First-principles data

rhodium deposition on rhodium (111) via thermal ALD half-cycles of Rh(acac)(1,5-cod) and CH3CH2OH, doses: 10 Pa for 2 s then 100 Pa for 10 s, with 5 s purges, acac: acetylacetonate, cod: 1,5-cyclooctadiene
functional: a mean-field microkinetic model on RPBE//rev-vdW-DF2 (worse than guessing on published processes)
remark: this model missed its lab check; the model has no sink for the precursor's carbon, so any that stays limits growth; no growth of Rh; that may be false, as this functional puts deposition too far uphill
net growth per cycle (GPC) of Rh at 100 °C: 0.00 atoms/nm²
net growth per cycle (GPC) of Rh at 200 °C: 0.00 atoms/nm²
net growth per cycle (GPC) of Rh at 300 °C: 0.00 atoms/nm²
net growth per cycle (GPC) of Rh at 400 °C: 0.00 atoms/nm²

thermal ALD of RhSi on Si-terminated MnP-type RhSi(011) (axes b < a < c) from Rh(Me-amd)(CO)2, then SiHCl3, then H2, doses: 10 Pa for 2 s then 100 Pa for 10 s then 100 Pa for 10 s, with 5 s purges, Me-amd: N,N'-dimethylacetamidinate
functional: a mean-field microkinetic model on optB88-vdW//rev-vdW-DF2 (worse than guessing on published processes)
remark: this model missed its lab check; growth from the precursor alone may be false; the precursor already loosens a ligand as it lands; the model has no sink for the precursor's carbon, so any that stays limits growth; unlimited, CVD-like growth from an endless supply of gas, off the film's composition, with solid C favoured
net growth per cycle (GPC) of Rh at 200 °C: 6.2 atoms/nm²
net growth per cycle (GPC) of Si at 200 °C: 0.12 atoms/nm²
net growth per cycle (GPC) of Rh at 300 °C: 670 atoms/nm²
net growth per cycle (GPC) of Si at 300 °C: 0.97 atoms/nm²
net growth per cycle (GPC) of Rh at 400 °C: 23000 atoms/nm²
net growth per cycle (GPC) of Si at 400 °C: 2.4 atoms/nm²